DFT results

| compound | symmetry | method | remark | result |
|---|---|---|---|---|
| Nb2Ge | I4/mcm | r²SCAN | - | ΔH$_{f}$ -0.4 eV per atom |
| Ti$_{4}$GaGe$_{7}$ | I$\bar{4}$m2, #119 | r²SCAN | - | real relative permittivity (n² − k²) at 633 nm 11; imaginary part of the dielectric function at 633 nm 28 |
| NaPuCl5 | C2/c | r2SCAN+rVV10 shifted to the HSE06 gap | - | RI (long-wavelength limit) 1.87; high-frequency dielectric constant 3.51; index of refraction at 589 nm 1.97; Δn(λ → ∞) 0.066; birefringence (λ = 589 nm) 0.099; direct absorption edge (α = 1 μm⁻¹) 2.73 eV |
| BaLa$_{8}$Ir$_{5}$ | C2/m, #12 | r²SCAN | - | magnetization M 0.0 μB per atom |
| Rb$_{3}$YPu$_{2}$S$_{6}$ | C2/m, #12 | r2SCAN+rVV10 shifted to the HSE06 gap | - | RI (long-wavelength limit) 2.12; high-frequency dielectric constant 4.47; index of refraction at 589 nm 2.21; Δn(λ → ∞) 0.164; birefringence (λ = 589 nm) 0.226; direct absorption edge (α = 1 μm⁻¹) 2.69 eV |
| ThTl | Pbcm, #57 | r²SCAN | - | density of electronic states at ε$_{F}$ 0.83 per eV per atom |
| Hf$_{5}$Mn$_{4}$Ag | P4/mmm, #123 | r²SCAN | - | volume 17 Å3/atom |
| KAg$_{2}$PSe$_{3}$S | Cm, #8 | r2SCAN+rVV10 | - | volume 25 Å3/atom |
| C16H14F6N4O6S2Te2 | P-1 | r2SCAN+rVV10 | - | average Bader charge of C 0.40 e; average Bader charge of H 0.10 e; average Bader charge of O -1.40 e; average Bader charge of N -1.31 e; average Bader charge of Te 1.46 e; average Bader charge of S 3.50 e |
| Cu$_{2}$InSe$_{2}$S | Cc, #9 | r²SCAN | - | DOS-weighted average of E − E$_{F}$ over occupied Se 4p states -3.24 eV; number of electrons in occupied 3p states per S atom 4.8; DOS-weighted average of E − E$_{F}$ over occupied S 3p states -3.72 eV |
| MnAu$_{2}$ | Pnma, #62 | r²SCAN | - | volume 17 Å3/atom |
| La$_{2}$PdAu$_{3}$Sn$_{2}$ | P3m1, #156 | r²SCAN | metallic, and in good metals electrons carry most of the heat | K/μ 3.69; P-wave velocity V$_{P}$ 3.35 km/s; shear sound velocity 1.50 km/s; average speed of sound 1.69 km/s; T$_{Debye}$ 175 K; amorphous limit of the lattice thermal conductivity 0.43 W/m·K |
| Ag3IF3 | C2/m | r²SCAN | - | imaginary part of the interband dielectric function at 0.5 eV 13; imaginary part of the interband dielectric function at 0.75 eV 6.1; imaginary part of the interband dielectric function at 1 eV 3.1; imaginary part of the interband dielectric function at 1.25 eV 3.6; imaginary part of the interband dielectric function at 1.5 eV 2.0; imaginary part of the interband dielectric function at 2 eV 3.3 |
| RbAmW$_{2}$O$_{8}$ | C2/c, #15 | r²SCAN | - | m$_{h}$* along b 30 m_e; m$_{h}$* (⊥ bc plane) 49 m_e |
| Cr2Ni3Pt3 | Pmmm | r²SCAN | - | volume 13 Å3/atom |
| NaLa(SeO3)2 | P21/c | HSE | - | calculated bandgap 5.0 eV |
| Y$_{6}$WO$_{12}$ | R$\bar{3}$, #148 | r²SCAN | - | principal EFG component V$_{zz}$ at the Y site -13.5 ×10²¹ V/m²; electric field gradient asymmetry η at the yttrium nucleus 0.39; principal EFG component V$_{zz}$ at the W site 15.8 ×10²¹ V/m²; electric field gradient asymmetry η at the tungsten nucleus 0.00 |
| InVO4 | Cmcm | r²SCAN | - | average Bader charge of In 2.06 e; average Bader charge of V 2.28 e; average Bader charge of O -1.08 e |
| CuOsCl6 | C2/m | r2SCAN+rVV10 | - | ΔE to next VB (same spin) 0.38 eV |
| Zr$_{3}$Pd$_{2}$PtAl$_{3}$ | P$\bar{6}$2m, #189 | r²SCAN | - | average Bader charge of Zr 1.64 e; average Bader charge of Pd -2.49 e; average Bader charge of Pt -3.67 e; average Bader charge of Al 1.25 e |
| Ca$_{3}$TeO$_{4}$Br$_{2}$ | Amm2, #38 | r²SCAN | - | average Bader charge of Ca 1.60 e; average Bader charge of Te 2.30 e; average Bader charge of Br -0.83 e; average Bader charge of O -1.36 e |
| monoclinic C7H5AgN4 | P21/c, no. 14 | r2SCAN+rVV10 | - | number of electrons in occupied 4d states per Ag atom 9.9; centroid of the occupied Ag 4d PDOS (E$_{VBM}$ = 0) -1.40 eV; number of electrons in occupied 2p states per C atom 2.8; centroid of the occupied C 2p PDOS (E$_{VBM}$ = 0) -4.74 eV; number of electrons in occupied 2p states per N atom 3.4; centroid of the occupied N 2p PDOS (E$_{VBM}$ = 0) -4.52 eV |
| RuRh$_{2}$Pd | R$\bar{3}$m, #166 | r²SCAN | - | dip position in the reflection spectrum 400 nm; reflectivity at the dip 74 % |
| AgMo(SO$_{4}$)$_{2}$ | C2/m, #12 | r2SCAN+U | - | principal EFG component V$_{zz}$ at the S site -2.91 ×10²¹ V/m²; electric field gradient asymmetry η at the sulfur nucleus 0.26; S NQCC (absolute value) 4.88 MHz; highest zero-field quadrupole resonance frequency of the S nuclei 2.47 MHz |